Simulation summary

- Fe5RhO9 (P3c1): Meep, on r²SCAN with the gap of HSE06 wire-grid polarizer extinction ratio at 193 nm 28.3 dB, WGP transmittance at 193 nm 28 %
- HfGeBr₃Cl₃ (R3): Meep, on r²SCAN with the gap of HSE06 wire-grid polarizer extinction ratio at 193 nm 22.6 dB, WGP transmittance at 193 nm 29 %
- Ag₃PS₄ (Cm): Meep, on r²SCAN+rVV10 with the gap of HSE06 wire-grid polarizer extinction ratio at 193 nm 33.2 dB, WGP transmittance at 193 nm 27 %
- Mg₂Hg₂Te₃I₂ (I4̄m2), gap: HSE06, wavelength: 193, period: 100, width: 30, height: 150: Meep, on r²SCAN with the gap of HSE06 wire-grid polarizer extinction ratio at 193 nm 30.5 dB, WGP transmittance at 193 nm 27 %